DFT results

1. Mo2Ti2S5Te3 [P3m1]: HSE12s density of electronic states g(E) within roughly 0.4 eV on either side of the Fermi level 0.217 states/eV per atom
2. BiZrZn [P4/nmm]: optB86b-vdW density of electronic states g(E) within roughly 0.4 eV on either side of the Fermi level 0.495 states/eV per atom
3. GaNbZr [I4/mmm]: AM05 density of electronic states g(E) within roughly 0.4 eV on either side of the Fermi level 0.782 states/eV per atom
4. Ni2PtAg3Bi6 [R-3], -1% biaxial strain in the (0001) plane: AM05 density of electronic states g(E) within roughly 0.4 eV on either side of the Fermi level 0.397 states/eV per atom